First-principles data

- cubic Ti₄PdPt₃Ge₄ [P4̄3m, No. 215]: PET-OMat-S (machine-learned potential) Voigt–Reuss–Hill shear modulus 55.78 GPa, Young's modulus (Voigt–Reuss–Hill average) 148.9 GPa, highest Γ-point phonon frequency of the simulation cell 279.9 cm^-1, alloy formation enthalpy from the F4̄3m parent compounds TiPtGe and TiPdGe 0.569 meV per atom, Poisson's ratio (Voigt–Reuss–Hill average) 0.335, isotropic aggregate V_P 4.971 km/s
- monoclinic ZnHg₃Se₂STe [Pm, No. 6]: Stillinger-Weber (force field) Voigt–Reuss–Hill shear modulus 20.90 GPa, Young's modulus (Voigt–Reuss–Hill average) 55.93 GPa, highest Γ-point phonon frequency of the simulation cell 393.1 cm^-1, alloy formation enthalpy from the Pm parent compounds Hg₄Se₂STe and Zn₄Se₂STe 4.837 meV per atom, Poisson's ratio (Voigt–Reuss–Hill average) 0.338, isotropic aggregate V_P 3.372 km/s
- rhombohedral CaPdBi₂O₆ [R3, No. 146]: SevenNet-l3i5 (machine-learned potential) Voigt–Reuss–Hill shear modulus 30.00 GPa, Young's modulus (Voigt–Reuss–Hill average) 81.36 GPa, elastic stiffness constant C11 153.4 GPa, elastic stiffness constant C12 104.9 GPa, elastic stiffness constant C13 66.71 GPa, elastic stiffness constant C33 103.7 GPa
- tetragonal Zr₂TiPt [P4/mmm, No. 123]: PET-OMAD-S (machine-learned potential) Voigt–Reuss–Hill shear modulus 38.92 GPa, Young's modulus (Voigt–Reuss–Hill average) 105.6 GPa, elastic stiffness constant C11 156.9 GPa, elastic stiffness constant C12 119.4 GPa, elastic stiffness constant C13 104.4 GPa, elastic stiffness constant C33 141.0 GPa